formula & symmetry & theory & volume [Å³/atom] \\
\hline
Ag2WSe4 & I-42m & DFT-r2SCAN & 28 \\